Calculated properties

Q: What does r²SCAN give for Y2AlInN4 [Pmm2, #25] (remark: doubtful: the cell and its end members may not have kept one structure)?
A: The mixing energy relative to Y3InN4 and Al3InN4 in the Pmmm structure is 116.8 meV atom⁻¹.